{"compound": "GaSeCl", "space_group": "P3m1, trigonal", "system": "bands: hse06, direction: fastest, kelvin: 300, field: 100, length: 50", "method": "ensemble Monte Carlo (on r²SCAN's valleys corrected by HSE06)", "electron vd,max [10⁷ cm/s]": 1.32, "electric field to reach 90% of the maximum electron drift velocity [kV/cm]": 53, "field E_peak of maximum electron drift velocity [kV/cm]": 69, "(v_peak − vd(2E_peak))/v_peak for electrons [%]": 26, "electron drift velocity under an applied field of 100 kV/cm [10⁷ cm/s]": 1.15, "average carrier energy for electrons under a 100 kV/cm applied field [eV]": 0.421}
{"compound": "ZrNF", "space_group": "P21/m, monoclinic", "method": "HSE06 with spin-orbit coupling where it matters, at 300 K", "valence-band DOS effective mass md* from HSE06 [m_e]": 1.23}
{"compound": "Dy3Mg13", "space_group": "Pm-3m, cubic", "method": "GGA-PBEsol", "V/N [Å³/atom]": 23.5}
{"compound": "SnGeSi4", "space_group": "R-3m", "method": "HSE06", "theoretical energy gap [eV]": 0.43}
{"compound": "Zn2SnSiP4", "space_group": "I-4", "system": "temperature: 300", "method": "Boltzmann equation in r²SCAN+rVV10", "mean phonon thermal conductivity κph at room temperature calculated using r2SCAN with van der Waals corrections [W m-1 K-1]": 29.4, "r2SCAN BTE phonon thermal conductivity κph in the direction of poorest heat conduction at room temperature [W m-1 K-1]": 27.30, "κL,max/κL,min at room temperature (r2SCAN, BTE)": 1.11, "mean phonon Γ/ω at room temperature (r2SCAN BTE) [%]": 0.80, "wave-like tunneling fraction of the lattice thermal conductivity at room temperature from the Boltzmann transport equation with r2SCAN [%]": 0.26}
{"compound": "Fe2RuBe2Si3", "space_group": "P4/mmm", "method": "r²SCAN", "magnetization M [μ_B/atom]": 0.00}
{"compound": "Fe2GeO5", "space_group": "Imm2, orthorhombic", "system": "temperature: 300", "method": "r²SCAN+U", "remark": "without scattering by spins", "largest principal value of the r2SCAN+U BTE lattice thermal conductivity tensor at room temperature [W m-1 K-1]": 30.58, "orientation-averaged κph at room temperature with all elements monoisotopic (Boltzmann transport, r2SCAN with a Hubbard U correction) [W m-1 K-1]": 17.72, "a-axis lattice thermal conductivity κ_lat at room temperature (r2SCAN+U, phonon BTE) [W m-1 K-1]": 30.58, "b-axis κL at room temperature from the phonon BTE with r2SCAN+U [W m-1 K-1]": 10.55, "c-axis lattice thermal conductivity at room temperature from the Boltzmann transport equation with r2SCAN+U [W m-1 K-1]": 10.92}
{"compound": "HfTi5O12", "space_group": "Cmmm, orthorhombic", "method": "HSE06", "magnetization M [μ_B/atom]": 0.00}
{"compound": "CaPt3O6", "space_group": "C2/m", "method": "r²SCAN, at 300 K with vibrations", "r2SCAN volume at room temperature including vibrational effects [Å³/atom]": 14.56}
{"compound": "Cr3O4", "space_group": "I41/amd, tetragonal", "method": "r²SCAN+U", "remark": "the magnetic order is undecided", "magnetization M [μ_B/atom]": 0.00}
{"compound": "(120) SiP surface", "space_group": "P42/m, tetragonal", "method": "r²SCAN", "γ_surf [J m-2]": 0.57}
{"compound": "CdBe3Te4", "space_group": "P-4m2", "system": "carriers: holes", "method": "a thermal average over PBEsol's bands (fitted to HSE06's, with spin-orbit coupling)", "conductivity effective mass of holes from the HSE06 band structure [m_e]": 0.419}
{"compound": "LiTi5C4O2", "space_group": "P-3m1", "method": "GGA-PBEsol", "line resistivity at 8 nm linewidth and 300 K (square cross-section) [μΩ-cm]": 24.6}
{"compound": "(111) Ba2Si3Te2O12 surface", "space_group": "Fdd2, orthorhombic", "method": "r²SCAN", "remark": "may be polar", "γ_surf [J m-2]": 0.84}
{"compound": "Zn3WN4", "space_group": "Pmn21", "system": "(230) surface", "method": "r²SCAN", "γ_surf [J m-2]": 1.07}
{"compound": "(130) CsSnBi surface", "space_group": "Cmc21, orthorhombic", "method": "r²SCAN", "γ_surf [J m-2]": 0.33}
{"compound": "W2Si3As3Se4", "space_group": "P-6, hexagonal", "method": "r²SCAN+rVV10", "V/N [Å³/atom]": 22.7}
{"compound": "Na4Cu2TiGeO8", "space_group": "P-1, triclinic", "method": "r²SCAN+U, with HSE06's ε∞", "highest zone-centre phonon wavenumber with the longitudinal-optical (LO) correction [cm⁻¹]": 673, "Δn(0)": 1.88}
{"compound": "(331) LiAu7 surface", "space_group": "Fm-3m, cubic", "method": "r²SCAN", "γ_surf [J m-2]": 0.98}
{"compound": "NaYVWO6", "space_group": "P21, monoclinic", "method": "r²SCAN+U", "theoretical minimum direct energy gap [eV]": 1.08}
{"compound": "(001) Hf2TiNb3O9N3 surface", "space_group": "P21, monoclinic", "method": "r²SCAN", "γ_surf [J m-2]": 1.15}
{"compound": "Cd2SeS", "space_group": "P-4m2", "system": "temperature: 300", "method": "HSE06", "highest principal lattice thermal conductivity at room temperature from the Peierls–Boltzmann equation with the HSE06 hybrid functional [W m-1 K-1]": 11.81, "average lattice thermal conductivity without isotope scattering at room temperature from the Boltzmann transport equation using HSE06 [W m-1 K-1]": 12.06, "relative weight of the four-phonon channel in the scattering of phonons that carry heat, from HSE06-based Boltzmann transport at room temperature [%]": 32.9, "HSE06 BTE mean free path Λ50 at 50% thermal conductivity accumulation at room temperature [nm]": 349.5, "a-axis lattice thermal conductivity at room temperature (BTE, HSE06) [W m-1 K-1]": 11.81, "κL along b at room temperature (BTE, HSE06) [W m-1 K-1]": 11.81}
{"compound": "Fe4GeSi3", "space_group": "Im-3m, cubic", "method": "GGA-PBEsol", "shear modulus of elasticity [GPa]": 103, "E [GPa]": 270}
{"compound": "SrGdTiVO6", "space_group": "P21, monoclinic", "method": "HSE06", "theoretical energy gap [eV]": 1.51}